crystal & system & method & remark & result \\
\hline
Mo(NH2)Br2 adsorbed on Mo/N-terminated β-Mo2N(001) & - & optB88-vdW//rev-vdW-DF2 & the same calculation in rev-vdW-DF2 missed its lab check; some starts fell apart, so it may be short-lived & formation energy w.r.t. Mo(s) + HBr(g) + NH3(g) + H2(g) -4.18 eV \\
Ru(0001)-(1×1)-H with H in fcc sites & reaction aniline → C6H6N* + H* (by C-H scission), cell footprint 1.01 nm² & optB88-vdW//r²SCAN+rVV10 & not checked against measurements & ΔE_rxn (separated reactants → adsorbed products, surface annealed) 1.28 eV \\